Compound & Symmetry & System & Method & Remark & Result \\
\hline
trigonal MgLiNa2B6C6 & P312 & - & linear response in r²SCAN & - & electron-phonon coupling λ 0.90 \\
Hf2OS3 & Pnma & - & r²SCAN+rVV10 & - & volume 19 Å³ per atom \\
monoclinic Cd2AsBr & P2/m & - & r²SCAN+rVV10 & - & energy of formation -0.5 eV per atom \\
monoclinic Cu4Tl3RbO4 & Cm & temperature: 300 & Boltzmann equation in the hybrid HSE06 & - & mean width of the phonons, as a share of their frequency, at 300 K by the Boltzmann equation in HSE06 10.96 % \\
tetragonal Mo2WSb4AsTe2 & I4/mmm & (111) surface & r²SCAN+rVV10 & - & surface energy 1.3 J/m² \\
orthorhombic Re2CrCa2O12 & Pbcn & - & r²SCAN & - & volume 20 Å³ per atom \\
tetragonal Zn3As2 & P42/nmc & temperature: 300 & Boltzmann equation in PET-MAD, on a structure that the potential relaxed and DFT didn't & - & mean width of the phonons, as a share of their frequency, at 300 K by the Boltzmann equation in a learned potential 24.01 % \\
orthorhombic CdSmCsTe3 & Cmcm & - & HSE & 4f levels left out & theoretical least direct gap 2.23 eV; theoretical band gap with spin-orbit coupling 1.92 eV \\
tetragonal CuHfSc & I4mm & - & r²SCAN & - & density 8.37 g/cm³; energy above competing phases 102 meV/atom; cohesive energy 4.84 eV/atom; states at Fermi level 0.99 per eV per atom \\
TlInTe2 & R3m & - & r²SCAN+rVV10 & - & energy of formation -0.3 eV per atom \\
orthorhombic Tl2HF3 & Immm & - & HSE & - & complexity factor of the holes in HSE06 3.7; hole mass in HSE06, in the lightest direction 0.67 mₑ; least vertical distance from the holes' band to the next, near its edge, in HSE06 0.71 eV; assured complexity factor of the holes in HSE06 3.7; assured density-of-states mass of the holes in HSE06 3.78 mₑ; mean hole mass within the layers in HSE06 1.06 mₑ \\
rhombohedral Bi6CaS4 & R-3m & - & r²SCAN, with independent particles & - & film's extinction coefficient k at 365 nm 2.58; film's refractive index n at 365 nm 3.78 \\